First-principles data

TeSnO4 in P2_13 was studied in DFT-r2SCAN, where its computed VBM–CBM gap equals 2.2 eV. the Ru-Cu-Al compound RuCuAl2 in R3m was studied in AM05, where its computed VBM–CBM gap equals 0.0 eV.